With rev-vdW-DF2, we obtain for the reaction MoCl4* → MoCl3* + Cl* on Mo(110) precovered with 14.3 Al per nm² (1.12 nm² cell) (remark: this method missed its lab check on clean surfaces' barriers; further bonds break past the saddle) a transition-state level on the energy profile, with the gas-phase reactant as zero of -3.17 eV and a transition-state destabilization relative to the clean surface, both energies referenced to the gas (positive = less stable) of 2.41 eV.

Calculations on the reaction Rh(C2H4)2(Cp)* → Rh(C2H4)(Cp)* + C2H4* on Rh(211) precovered with 11.2 H per nm² (1.78 nm² surface supercell) with r²SCAN+rVV10//rev-vdW-DF2 (remark: the same calculation in rev-vdW-DF2 missed its lab check on clean surfaces' barriers; the slab's lower magnetic state isn't used; further bonds break past the saddle) yield a transition-state level on the energy profile, with the gas-phase reactant as zero of -2.89 eV.

With r²SCAN+rVV10//rev-vdW-DF2, we obtain for the reaction Ru(PhEt)(chd)* → Ru(cyclo[C(CH2CH2)CHCHCHCHCH])(chd)* + H* on Ru(10-15) precovered with 1.2 PhEt per nm² (1.69 nm² cell, PhEt: ethylbenzene, chd: 1,3-cyclohexadiene) (remark: the same calculation in rev-vdW-DF2 missed its lab check on clean surfaces' barriers) a transition-state level on the energy profile, with the gas-phase reactant as zero of -4.89 eV and a transition-state destabilization relative to the clean surface, both energies referenced to the gas (positive = less stable) of 0.83 eV.